{"formula": "silver tin selenide (AgSn4Se5)", "sg": "I4/m", "case": "(110) slab, 6.5-Å-thick slab", "xc": "GGA-PBEsol", "E_vac − EF [eV]": 4.32}
{"formula": "(100) intermetallic Ru2CoAl3 surface", "sg": "P4/nmm", "case": "6.2-Å-thick slab", "xc": "HSE", "remark": "doubtful: it includes the strain energy of another functional's geometry", "surface formation energy [J/m^2]": 2.06}